crystal, symmetry, case, functional, remark, phonon-scattering resonance frequency f_res [THz]
4H-SiC, P63mc, "interstitial H, 4H polytype, charge +1", HSE06 (partly with r2SCAN force constants) + T-matrix, "not checked against measurements; the defect's scattering is probably a little low; a weak resonance can come from the cell's size; rough, as an atom is too loosely held to be harmonic", 4.1